crystal & symmetry & case & theory & remark & result \\
\hline
amorphous indium zinc oxide with an atomic In:Zn ratio of 1:1 & - & O atom (neighbours Zn at 1.94 Å (which has 3 O), Zn at 2.00 Å (4 O), In at 2.21 Å (6 O), In at 2.25 Å (6 O); 2.89 Å from the defect) at an O vacancy holding two H (charge 0; as two H on metals; the missing O was bonded to 3 In; nearest metals In at 1.9 Å, In at 2.3 Å, In at 2.4 Å, Zn at 3.2 Å and Zn at 3.3 Å) & r²SCAN ΔSCF & not checked against measurements; a learned potential made the glass; includes a lasting rearrangement of the glass & O 1s chemical shift in binding energy, referenced to the average of all O sites in the defect-free film -0.10 eV \\
amorphous In-Zn oxide (In:Zn = 5:1) & - & O atom (neighbours In at 2.01 Å (which has 5 O), In at 2.02 Å (6 O), In at 2.08 Å (6 O); 2.73 Å from the defect) at interstitial H (charge -1; as H on metal; nearest metals In at 1.9 Å, In at 1.9 Å, In at 3.1 Å, In at 3.3 Å and Zn at 3.4 Å) & LAK on r²SCAN geometries & such values missed their lab check; a learned potential made the glass; usually not the lowest form at this charge & NQCC C_Q for ¹⁷O 4.26 MHz; quadrupole asymmetry parameter η 0.06 \\
α-quartz SiO₂ & - & Hf substitutional on Si neighboring a Zr substitutional on Si (HfSi–ZrSi), charge -1, spin 1/2, about C1 symmetry, nucleus: Si with 4 O at 1.58 to 1.63 Å, 5.16 Å from the atom with the most spin & HSE06 hybrid DFT & a lower, rearranged state exists; the isotropic part lacks core polarization & isotropic HFCC of ²⁹Si -10.6 MHz; ²⁹Si anisotropic hyperfine parameter b (with A∥ = a + 2b) -0.73 MHz \\
wurtzite GaN & P63mc & Cd on Ga's site next to a vacancy of N, in its lowest form at each charge & DD-r²SCAN & not checked against measurements & relaxation volume in charge state 0 2.8 Å3; dE_f/dε for biaxial strain in the (001) plane, tension positive, q = 0 -36 meV/%; strain sensitivity of the defect formation energy under [100] uniaxial tensile stress, signed minimum over orientations (q = 0) -31 meV/%; rate of change of the formation energy with uniaxial-stress tensile strain along [100], q = 0, highest value over orientations -2 meV/% \\